We ran r²SCAN+rVV10 on the reaction [C6H6N]* + HfCl4 → Cl* + [C6H6N]HfCl3 at a full inhibitor layer of aniline (bound by aniline + OH* → C6H6N* + H2O; 4.2 per nm²), less one molecule per cell, on Cu2O(100) with 5.6 bridging OH/nm² (model of native copper oxide) (1.43 nm² cell) (remark: not checked against measurements; a surface atom is drawn up, over an unknown barrier) and found that its reaction energy (from the separated reactants to the separated products) is 0.40 eV.
We ran HSE06 on oxygen vacancy near the a-HfO2/a-In3GaZn2O8 interface (3.9 Å into the amorphous In3GaZn2O8 from interface 2, at a site bonded to 4 In) (remark: one site in one model; one charge is only metastable; the defect moves or rebonds away from this site; not converged with the cell's size; a lower structure may be missing; this method missed its lab check) and found that its transition level above valence band of amorphous In3GaZn2O8 (+2/+1) is 4.71 eV, its transition level below conduction band of amorphous In3GaZn2O8 (+2/+1) is -2.45 eV, its transition level above valence band of amorphous HfO2 (+2/+1) is 4.83 eV and its transition level below conduction band of amorphous HfO2 (+2/+1) is 0.72 eV.
We ran LC-ωPBE-D3(BJ)/SMD//B3LYP-D4 on the breaking of the Ga-O bond in a cluster model of Ga2O3, Ga(OH)2(H2O)-OGa(OH)2(H2O), on reaction with H2SO4 in the aqueous phase (3 further explicit waters, etchant at 1 mol/L, its parts already together, a path on which the metal first binds the new group) (remark: this method missed its lab check; the metal has fewer neighbors than in many solids, so may react far more easily than its film; the metal may hold too few waters; ωB97M-V's barriers on metals are below measured ones; forms with a further bridge, which can be much lower, were left out) and found that its Gibbs energy barrier at 25 °C (largest rise from the reactants or any minimum reached first) is 57.8 kJ/mol and its log10 of the Eyring rate per bond in s⁻¹ (25 °C, 1 mol/L of preassociated etchant) is 2.7.
When the gas-phase dissociative ionization e⁻ + SbF4 → SbF3⁺ + F + 2 e⁻ is calculated with CCSD(T)//ωB97X-D3(BJ) (remark: not checked against measurements), the thermochemical threshold energy at 0 K is 13.64 eV.
When the gas-phase reaction [GaH2(SH)]2 → 2 GaH2(SH) is calculated with a collision-limit estimate on r²SCAN-D4//PBE0-D3(BJ) (remark: not checked against measurements), the log10 of an upper bound on the high-pressure rate constant in s⁻¹ (200 °C) is 4.8, the log10 of an upper bound on the high-pressure rate constant in s⁻¹ (300 °C) is 7.2 and the log10 of an upper bound on the high-pressure rate constant in s⁻¹ (400 °C) is 8.9.
We ran ωB97M-V//ωB97X-D3(BJ) on the gas-phase dissociation dmp⁺ (rearranged) → (CH3)2NCH2CH2 + CH2⁺ (parent molecule: 3-dimethylaminopropyl radical) (remark: not checked against measurements) and found that its dissociation energy at 0 K is 9.56 eV.
We ran PBE0-D3(BJ)/SMD//B3LYP-D4 with no outer waters on the aqueous conversion of [Ba(HPO4)(H2O)8] (capped square antiprismatic, singlet, ligand bound by 1 phosphoryl O, protonated at phosphoryl O) to [Ba(HPO4)(H2O)6] (dodecahedral, singlet, ligand bound by 1 phosphoryl O and 1 phosphoryl OH, protonated at coordinated phosphoryl O) (balanced by liquid water; ligand, in any protonation state: phosphate) (remark: not checked against measurements) and found that its standard Gibbs energy change at 25 °C is 8.9 kJ/mol.
When an O atom (bonded to 2 In and 2 Ga; 2.75 Å from the defect) at interstitial H (charge -1; as H on metal; nearest metals Ga at 1.5 Å, Ga at 2.2 Å, Ga at 2.8 Å, Ga at 3.1 Å and Ga at 3.7 Å) in amorphous oxide of In and Ga in the atomic ratio 1:2 is calculated with r2SCAN (remark: not checked against measurements; a learned potential made the glass; usually not the lowest form at this charge; includes a lasting rearrangement of the glass; without the cell's charged background, about 0.2 eV higher per unit of positive charge; with the core hole its sign may differ), the initial-state O 1s binding-energy shift (relative to its element's mean in the defect-free film) is -0.63 eV and the initial-state O 1s binding-energy shift (relative to the same atom without the defect) is -0.23 eV.
We ran HSE06-D3(BJ)//r²SCAN+rVV10 on an inhibitor layer of (3-aminopropyl)triethoxysilane (bound by APTES + OH* → SiC9H22NO3* + H2O) on amorphous Al2O3 with 7.2 OH per nm² (1.11 nm² cell) (remark: r2SCAN+rVV10 missed its lab check on layers' densities and losses; another form of the layer is likelier; one patch of a glass that a learned potential made; some protons have moved; the full layer is unfavourable at 200 °C and 100 Pa; the slab has a lower form) and found that its saturation coverage (until sites run out or further molecules gain over 0.8 eV less than the first) is 2.7 molecules per nm².
We ran r2SCAN on Ru on Au's site at the coherent twin boundary on (111) in Au [Fm-3m] and found that its magnetic moment of Ru (on the site nearest the fault plane) is 1.80 μB and its magnetic moment of Ru (far from the fault) is 1.83 μB.
We ran r2SCAN on Al occupying one In site near the interface between (001)-oriented bixbyite In2O3 and an amorphous Al2O3 overlayer (3.7 Å into the bixbyite In2O3 from interface 1) (remark: one site in one model; shallow levels aren't counted) and found that its stable charge across the gap of bixbyite In2O3 is 0.00 e.
When a free pair of neutral chromium and yttrium atoms (lowest electronic state found, relative to the separate atoms) is calculated with scalar-relativistic MP2 (remark: not checked against measurements; far from CCSD(T), as second order isn't enough), the interaction energy (1.3 Å apart) is 21.83 eV and the interaction energy (1.5 Å apart) is 5.400 eV.
We ran PW6B95-D3(BJ)//ωB97X-D3(BJ) on the reactant complex of the gas-phase reaction Si(CH3)2(N(CH3)2)2 + SiF(OH)(OSiH3)2 → Si(CH3)2(N(CH3)2)(OSiF(OSiH3)2) + HN(CH3)2 (singlet; second reactant: a molecular model of a silanol beside a fluoride; surface modeled: silica) (remark: not checked against measurements) and found that its enthalpy at 298 K relative to the separated reactants is -48.1 kJ/mol.
We ran PBEsol on orthorhombic IrGe [Pnma, #62] (r2SCAN structure, axes b < a < c) and found that its mean Fermi velocity is 5.60 ×10⁵ m/s.
When an Si2=N• dangling bond near the Si3N4/polar GaN interfaces (3.4 Å into the amorphous Si3N4 from interface 2, the N face, (000-1), of GaN against Si3N4, Fermi level at the VBM of GaN, against H2 molecules) is calculated with HISS (remark: one site in one model; the defect moves or rebonds away from this site; not checked against measurements), the formation energy from the H-passivated site (charge +1) is 0.71 eV.
When the removal of NO from gaseous W(CO)2(NO) to leave W(CO)2 is calculated with PBE0-D3(BJ)//ωB97X-D3(BJ) (remark: not checked against measurements), the bond dissociation energy at 0 K is 3.35 eV.
We ran r2SCAN on H trapped at a vacancy of Mo in MoP [P-6m2] (H next to 2 Mo) and found that its Bader charge of H is -0.26 e and its Bader volume of H is 4.4 Å³.
When an O atom (bonded to 4 In; 2.32 Å from the defect) at an O vacancy holding two H (charge 0; as two H on metals; the missing O was bonded to 3 In; nearest metals In at 1.9 Å, In at 2.1 Å, In at 2.1 Å, In at 3.7 Å and In at 3.7 Å) in amorphous oxide of In and Ga in the atomic ratio 3:1 is calculated with HSE06 on r²SCAN geometries (remark: such values missed their lab check; a learned potential made the glass), the quadrupole coupling C_Q of ¹⁷O is -2.02 MHz.
When the gas-phase reaction AlMeCl2(NHMe2) → AlMeCl2 + HNMe2 is calculated with CCSD(T)//PBE0-D3(BJ), the bond dissociation enthalpy at 298 K is 158.0 kJ/mol.
We ran B2GP-PLYP-D3(BJ)//ωB97X-D3(BJ) on the gas-phase dissociative ionization e⁻ + InMe2(dmae) → InMe2⁺ + dmae + 2 e⁻ (dmae: 2-dimethylaminoethoxo) (remark: not checked against measurements) and found that its thermochemical threshold energy at 0 K is 10.01 eV.
When a C atom (in a molecule with no bond to the surface; bonded to H, N and 2 C; one of 2 alike) of intact adsorbed SiH3(NiPr2) on a-SiO2 (4.1 OH/nm²) (coverage 0.69 per nm²) is calculated with r²SCAN+rVV10 (remark: one small patch, and a learned potential made the glass; the surface is metastable, as it has a lower form; at best metastable, as a reacted form is lower), the bond length C-H is 1.09 Å, the bond length C-N is 1.50 Å, the shortest bond length C-C is 1.52 Å, the longest bond length C-C is 1.53 Å and the height above the adsorbate-free surface's top heavy atom is 0.8 Å.
When tetragonal Mg2Rh [I4/mmm, #139] is calculated with PBEsol + Boltzmann transport (remark: the same calculation in r2SCAN missed its lab check), the electron mean free path at 295 K, as ρλ over the phonon-limited resistivity (along a) is 21.2 nm, the electron mean free path at 295 K, as ρλ over the phonon-limited resistivity (along c) is 21.3 nm, the current-weighted electron mean free path at 295 K (along a) is 22.5 nm and the current-weighted electron mean free path at 295 K (along c) is 22.4 nm.
We ran LC-ωPBE-D3(BJ)/SMD//B3LYP-D4 with no outer waters on the aqueous conversion of [Fe(NO3)2(H2O)4]⁺ (octahedral, sextet, ligand bound by 2 O) to [Fe(NO3)2(H2O)3]⁺ (pentagonal bipyramidal, sextet, ligand bound by 4 O) (balanced by liquid water; ligand, in any protonation state: nitrate) (remark: not checked against measurements) and found that its standard Gibbs energy change at 25 °C is -22.0 kJ/mol.
When the gas-phase oxidative addition Rh(Me-amd)(CO)2 + H2 → RhH2(Me-amd)(CO)2 (Me-amd: N,N'-dimethylacetamidinate) is calculated with PBE0-D3(BJ)//ωB97X-D3(BJ) (remark: the same calculation in ωB97M-V missed its lab check on activation energies), the activation enthalpy at 298 K (from separated reactants, singlet path) is 74.6 kJ/mol.